DFT results

| Formula | Symmetry | Case | Functional | Remark | Result |
|---|---|---|---|---|---|
| Cu3BiS4 | I-42m | neutral missing bismuth atom (v_Bi), 32-site supercell | HSE | - | density of states within about 0.4 eV of the Fermi level 0.480 states/eV per atom |
| Ni4AgAl5 | P4/mmm | (110) facet, slab thickness = 8.1 Å | LDA | doubtful: it includes the strain energy of another functional's geometry | surface energy 1.74 J/m² |
| Mo3Al8 | C2/m | Si substituting for Al (site 2 of 4), 1 in 24 | r²SCAN | - | lattice constant a 9.135 Å; lattice constant b 3.637 Å; lattice constant c 10.01 Å; mean distance from the doped site to its 12 nearest neighbours 2.743 Å; change in volume per atom -0.519 % |
| CrRh | Cmmm | (100) facet, slab thickness = 5.7 Å | r2SCAN+rVV10 | - | work function 4.78 eV |
| BaLa3 | R-3m | (11-20) surface, 11.2 Å film | AM05 | - | work function 1.43 eV |
| Ta3TiC2Sn2 | P3m1 | neutral nitrogen interstitial (N_i), 32-site supercell | r2SCAN+SOC | - | density of states within about 0.4 eV of the Fermi level 0.443 states/eV per atom |
| Ba3Sr | P-6m2 | (11-20) surface, 6.4 Å film | rev-vdW-DF2 | - | work function 2.48 eV |
| Hf2TaNi | P4/mmm | - | r²SCAN | - | lattice constant a 3.090 Å; lattice constant c 7.502 Å; density 13.83 g/cm³; mean distance to the nearest neighbour 2.814 Å; shortest distance between two atoms 2.743 Å |
| Bi2Te3-type In2Te3 | R-3m | germanium at the indium position (Ge_In), 1 out of 14 | BEEF-vdW | doubtful: it includes the strain energy of another functional's geometry | substitution energy 0.50 eV |
| LaYMg6 | P4/mmm | - | r²SCAN | - | volume 25.4 Å³ per atom |
| LaNiSb | P6_3/mmc | bismuth at the antimony position (Bi_Sb), 1 out of 8 | mBEEF | - | density of states within about 0.4 eV of the Fermi level 0.505 states/eV per atom |
| Y3Cu2Zn4 | C2/m | (001) facet, slab thickness = 15.1 Å | r2SCAN+SOC | - | work function 3.12 eV |